| compound | symmetry | case | method | remark | cell spin magnetic moment [μB] | largest atomic spin magnetic moment [μB] |
|---|---|---|---|---|---|---|
| Mo3VSeTe7 | P3m1 | point defect Br_Te (site 6 of 7), 1 out of 21 | DFT (r2SCAN) | - | 4.003 | 1.564 |
| laitakarite (Bi4Se3) | - | point defect Be_Bi (3-fold site), 1 out of 16 | rVV10 | doubtful: the moment doesn't fit the electron count, so bands are partly filled on this k-mesh | 0.525 | 0.050 |
| scheelite-type YVO4 | - | point defect H_O, with 12.5% hydrogen | WC | - | 1 | 0.874 |
| Sc2IrBiO8 | Cmmm | neutral F interstitial, 24-atom cell | BEEF-vdW | not the ground state | 3.001 | 0.804 |
| Rb2CdNiF6 | Fm-3m | point defect v_Rb^×, 30 atoms/cell | DFT (r2SCAN) | not the ground state; doubtful: the run may have ended in a false, metastable or unconverged electronic or spin state | 7 | 1.982 |
| Ba3PtO4 | I4/mmm | Fe substituting for Pt, 1 in 4 | mBEEF | - | 2.002 | 1.919 |
| RbNiC2N2Cl | I4/mmm | point defect Cl_N^×, 28 atoms/cell | DFT (PBEsol) | doubtful: the moment doesn't fit the electron count, so bands are partly filled on this k-mesh | 2.111 | 1.361 |
| defect chalcopyrite CdAl2S4 | I-4 | point defect Zn_Al (site 2 of 2), 1 out of 10 | WC | - | 0.998 | 0.082 |